Calculated properties

[r2SCAN ΔSCF on r2SCAN+rVV10 geometries] bare monoclinic HfO2(001), surface Hf atom (bonded to 4 O, and to O of the adsorbate; 0.8 Å below the adsorbate-free surface's top heavy atom) beside intact adsorbed CO, coverage 0.95 per nm² (remark: its lab check passed, but had no case like this; the surface is metastable, as it has a lower form; its calibration, in a metal, may not carry over; a bond of the surface opens; less sure for a transition metal in a compound): Hf 4f7/2 core-level binding energy (CLBE, from the surface's pre-adsorption vacuum level, aligned to one measured peak) = 22.19 eV